DFT results

compound; space group; method; solar absorptance α_s (flat surface) [%]; daylight transmittance at a film thickness of 10 nm [%]; −ε′/ε″ (633 nm); optical reflectance for 633 nm light [%]
hexagonal MnAl2Si (manganese aluminum silicide); #194; DFT (r2SCAN); 56; 40; 0.00; 37